Simulation summary

| Formula | Symmetry | Case | Theory | Remark | γ_surf [J/m²] |
|---|---|---|---|---|---|
| SrCO3 | Ama2 | (110) surface, 8.0 Å film | HISS | doubtful: it includes the strain energy of another functional's geometry | 0.47 |